- W-Mo-Pt compound WMoPt4 (P4/mmm, No. 123), (110)-oriented surface, slab thickness = 3.9 Å: PET-OMAD-S (machine-learned potential) surface energy per unit area 2.6 J/m2
- CsCu4S3 (P4/mmm), neutral Cu vacancy, 32-atom cell: r2SCAN meta-GGA mean radial shift ⟨Δr⟩ of the defect's first neighbours (negative if inward) -0.002 Å, largest displacement of a host atom 0.164 Å
- Nb-Rh-Ni compound NbRhNi (Amm2, No. 38): DFT (PBEsol) formation enthalpy -0.4 eV atom⁻¹
- Ga6As5Sb (Pmm2, No. 25), neutral vacant As site (Va_As) (site 2 of 3), supercell size: 24 atoms, reference: pure elements: AM05 (remark: doubtful: it includes the strain energy of another functional's geometry) formation energy E_f 3.0 eV
- Y-Cu-Ga compound YCu2Ga2 (P4/nmm, No. 129), (100)-oriented surface, slab thickness = 4.0 Å: mBEEF theoretical band gap Eg 0.0 eV
- AuBi2F12 (P-1), sheet, 1 layer: r2SCAN+D3(BJ) work function Φ 9.5 eV
- Rh2O3(II)-type Fe2O3 (Pbcn, No. 60), (100)-oriented surface, slab thickness = 3.4 Å: DFT (PBEsol) magnetic moment per atom 1.2 μ_B/atom
- Mg-Ag-Sn compound MgAg8Sn2 (C2/m, No. 12), (110)-oriented surface, slab thickness = 7.9 Å: HSE12s (remark: doubtful: it includes the strain energy of another functional's geometry) surface energy per unit area 0.9 J/m2